Calculated properties

compound & space group & case & theory & lowest Sn–Zr antisite pair formation energy [eV] \\
\hline
Ni$_{2}$SnZr & #225 & elements: Sn and Zr & r²SCAN & 3.14 \\